DFT results

HSE06 run on magnesium aluminate spinel (space group No. 227), Mn at the Mg position finished: nearest-neighbor Mn-O distance (charge state +3) = 1.69 Å, manganese displacement from the lattice site in the +3 charge state = 0.01 Å, nearest-neighbor Mn-O distance (charge state +2) = 1.77 Å, manganese displacement from the lattice site in the +2 charge state = 0.01 Å, nearest-neighbor Mn-O distance (charge state +1) = 1.88 Å, manganese displacement from the lattice site in the +1 charge state = 0.02 Å